Simulation summary

Crystal; System; Functional; Remark; Mixing enthalpy ΔH_mix with respect to CdGeBr6 and CdGeCl6 in the same 2D structure [meV per atom]
CdGeBr2Cl4; isolated sheet; r2SCAN meta-GGA; doubtful: it includes the strain energy of another functional's geometry; 2.166